Task: estimate the r2SCAN+rVV10 result for melt-quenched amorphous Se-As-Te (28 at.% As and 15 at.% Te, balance Se) (remark: a learned potential made the glass).
Answer: mass per unit volume 4.645 g/cm^3, elastic modulus (E) 16.172 GPa, CN_avg 2.297, bond length (mean) 2.470 Å and energy of formation ΔE<sub>f</sub> 0.012 eV atom⁻¹

Task: estimate the r2SCAN+rVV10 result for amorphous In82Zn13Sn5 oxide (remark: a learned potential made the glass).
Answer: mass per unit volume 6.828 g/cm^3, elastic modulus (E) 113.899 GPa, mean coordination of the cations 5.544, bond length (mean) 2.148 Å and energy of formation ΔE<sub>f</sub> -1.760 eV atom⁻¹

Q: What does r2SCAN give for a-Co-Ta-Nb (20 at.% Ta and 13 at.% Nb, balance Co) (remark: a learned potential made the glass)?
A: The mass per unit volume is 11.172 g/cm^3, the CN_avg is 12.395, the bond length (mean) is 2.653 Å and the energy of formation ΔE<sub>f</sub> is 0.041 eV atom⁻¹.

Task: estimate the r2SCAN+rVV10 result for melt-quenched amorphous S-Ge (32 at.% Ge, balance S) (remark: a learned potential made the glass).
Answer: volumetric mass density 2.58 g/cm^3

Task: estimate the r2SCAN+rVV10 result for melt-quenched amorphous Se-Ge-As-Sb (23 at.% Ge, 18 at.% As and 18 at.% Sb, balance Se) (remark: a learned potential made the glass).
Answer: volumetric mass density 4.91 g/cm^3

Task: estimate the r2SCAN+rVV10 result for melt-quenched amorphous Al-Hf-La-Y-O (cation ratio Al:Hf:La:Y = 29:28:27:16) (remark: a learned potential made the glass).
Answer: mass per unit volume 6.317 g/cm^3, elastic modulus (E) 113.332 GPa, mean coordination of the cations 5.978, bond length (mean) 2.196 Å and energy of formation ΔE<sub>f</sub> -3.636 eV atom⁻¹

Task: estimate the r2SCAN+rVV10 result for melt-quenched amorphous Zr-Ta-Nb-O (cation ratio Zr:Ta:Nb = 61:33:6) (remark: a learned potential made the glass).
Answer: mass per unit volume 6.310 g/cm^3, elastic modulus (E) 115.157 GPa, mean coordination of the cations 6.280, bond length (mean) 2.080 Å and energy of formation ΔE<sub>f</sub> -3.379 eV atom⁻¹

Q: What does r2SCAN+rVV10 give for melt-quenched amorphous (La<sub>0.75</sub>Y<sub>0.13</sub>Al<sub>0.12</sub>)<sub>2</sub>O<sub>3</sub> (remark: a learned potential made the glass)?
A: The mass per unit volume is 5.814 g/cm^3, the elastic modulus (E) is 83.646 GPa, the mean coordination of the cations is 6.042, the bond length (mean) is 2.376 Å and the energy of formation ΔE<sub>f</sub> is -3.641 eV atom⁻¹.

Task: estimate the r2SCAN+rVV10 result for amorphous Ta51Al26Ge23 oxide (remark: a learned potential made the glass).
Answer: mass per unit volume 5.871 g/cm^3, elastic modulus (E) 86.543 GPa, mean coordination of the cations 4.938, bond length (mean) 1.873 Å and energy of formation ΔE<sub>f</sub> -2.764 eV atom⁻¹

Q: What does r2SCAN+rVV10 give for melt-quenched amorphous Y-Si-B-Al-O (cation ratio Y:Si:B:Al = 35:30:20:15) (remark: a learned potential made the glass)?
A: The volumetric mass density is 3.57 g/cm^3.

Task: estimate the r2SCAN+rVV10 result for melt-quenched amorphous IGO (Ga:In = 65:35) (remark: a learned potential made the glass).
Answer: mass per unit volume 5.892 g/cm^3, elastic modulus (E) 115.617 GPa, mean coordination of the cations 4.962, bond length (mean) 1.994 Å and energy of formation ΔE<sub>f</sub> -1.927 eV atom⁻¹

Task: estimate the r2SCAN+rVV10 result for amorphous Ta64Zr20Ti16 oxide (remark: a learned potential made the glass).
Answer: mass per unit volume 6.839 g/cm^3, elastic modulus (E) 108.079 GPa, mean coordination of the cations 5.886, bond length (mean) 1.998 Å and energy of formation ΔE<sub>f</sub> -3.181 eV atom⁻¹

Task: estimate the r2SCAN result for a-Fe-B-Ni-C (12 at.% B, 12 at.% Ni and 8 at.% C, balance Fe) (remark: a learned potential made the glass).
Answer: volumetric mass density 7.49 g/cm^3

Q: What does r2SCAN+rVV10 give for melt-quenched amorphous Te-Se-Ge (38 at.% Se and 17 at.% Ge, balance Te) (remark: a learned potential made the glass)?
A: The volumetric mass density is 4.96 g/cm^3.

Task: estimate the r2SCAN+rVV10 result for melt-quenched amorphous Ti-Al-O (cation ratio Ti:Al = 83:17) (remark: a learned potential made the glass).
Answer: volumetric mass density 3.83 g/cm^3

Q: What does r2SCAN+rVV10 give for melt-quenched amorphous Te-S-Sn (31 at.% S and 7 at.% Sn, balance Te) (remark: a learned potential made the glass)?
A: The mass per unit volume is 4.957 g/cm^3, the elastic modulus (E) is 18.923 GPa, the CN_avg is 2.363, the bond length (mean) is 2.642 Å and the energy of formation ΔE<sub>f</sub> is 0.048 eV atom⁻¹.